DFT results

NiAs-type NiTe, neutral nickel vacancy, +0.5% biaxial (0001) strain, 32-atom supercell, Te-rich conditions | PET-OMAD-S (machine-learned potential) | defect formation energy -0.39 eV
L12 Ni3Si | TPSS (remark: doubtful) | density of states within about 0.4 eV of the Fermi level 0.532 states/eV per atom
Ti2CO(11-20) in R-3m, rhombohedral, d_slab = 9.0 Å | PBEsol | surface energy 2.84 J/m2
NaBiSSe(11-20) in R3m, rhombohedral, d_slab = 8.2 Å | HSE06@PBE | calculated band gap 2.30 eV
FeNiB2 in Pmn21 | PBEsol (remark: doubtful) | density of states within about 0.2 eV of the Fermi level 0.270 states/eV per atom
In2GaAlSb4 in Pm, monoclinic, neutral aluminum vacancy, 32-atom supercell, referenced to the pure elements | PBEsol (remark: doubtful) | defect formation energy 1.60 eV
Y3Ga4AlN8 in C222, orthorhombic | PBEsol | hole mass (harmonic mean over directions) 0.466 m_e
CuSnO2 in P4mm, sheet, 1 layer | LDA (remark: doubtful) | density of states within about 0.2 eV of the Fermi level 0.244 states/eV per atom